Calculated properties

Within r2SCAN, an O atom (bonded to 3 In and 1 Ga; 3.18 Å from the defect) at interstitial H (charge +1; as a hydroxyl; nearest metals In at 2.6 Å, In at 2.7 Å, In at 2.7 Å, Zn at 2.7 Å and Zn at 3.6 Å) in low-density non-crystalline InGaZnO4 (mass density 5.24 g/cm³) (remark: not checked against measurements; a learned potential made the glass; without the cell's charged background, about 0.2 eV higher per unit of positive charge; with the core hole its sign may differ) is found to have an initial-state O 1s binding-energy shift (relative to its element's mean in the defect-free film) of 0.63 eV and an initial-state O 1s binding-energy shift (relative to the same atom without the defect) of 0.28 eV.